Computed values

MACE-MPA-0 (machine-learned potential) run on cubic LiTiPtAl [F-43m, #216] finished: speed of sound (longitudinal, polycrystalline) = 5.702 km/s, v_t (polycrystal) = 3.218 km/s, elastic Debye temperature θ_D = 437.5 K
PBEsol run on monoclinic Sc6Cr2InS3 [C2/m, #12] (remark: not the ground state) finished: speed of sound (longitudinal, polycrystalline) = 5.464 km/s, v_t (polycrystal) = 3.097 km/s, elastic Debye temperature θ_D = 382.3 K